rock salt magnesium sulfide (space group Fm$\bar{3}$m, no. 225) (on the r2SCAN structure) was studied in r2SCAN with independent particles and G0W0's gap, at 589 nm, where its refractive index n equals 2.21 and its birefringence Δn equals 0.000. Experiment gives it a refractive index of 2.268 (at 589 nm, 298 K).
Within GGA-PBEsol, holmium orthoferrite (HoFeO$_3$) (remark: of the electrons alone, at long wavelengths) is found to have a refractive index n of 3.96 and a birefringence Δn of 0.401. Experimentally, it has a size of the birefringence of 0.042 (orthorhombic perovskite, at 633 nm).
Within GGA-PBEsol, cadmoselite (cadmium selenide) (remark: of the electrons alone, at long wavelengths) is found to have a refractive index n of 2.81 and a birefringence Δn of 0.00942. When it is measured, the refractive index is 2.56 (low-intensity index) and the size of the birefringence is 0.019 (single crystal, positive uniaxial).
cubic boron phosphide was studied in r2SCAN0 (remark: of the electrons alone, at long wavelengths), where its refractive index n equals 2.85 and its birefringence Δn equals 0.000. Experiment gives it a refractive index of 3.251 (at 500 nm, 298 K).
YAG (YAG) was studied in r2SCAN+D3 (remark: of the electrons alone, at long wavelengths), where its refractive index n equals 1.84 and its birefringence Δn equals 0.000. In the lab, it shows a refractive index of 1.83 (garnet, at 1060 nm).
calciotantite (CaTa$_4$O$_{11}$) was studied in GGA-PBE (remark: of the electrons alone, at long wavelengths), where its refractive index n equals 2.27 and its birefringence Δn equals 0.0613.
Within LDA, beta-lithium gallate (remark: of the electrons alone, at long wavelengths) is found to have a refractive index n of 1.83 and a birefringence Δn of 0.0351. In experiments on it, the refractive index is 1.7653 (single crystal, at 580 nm, greatest principal value).
Within RPBE, cubic potassium cobalt fluoride (remark: of the electrons alone, at long wavelengths) is found to have a refractive index n of 1.68 and a birefringence Δn of 0.000. When it is measured, the refractive index is 1.475 (at 589 nm).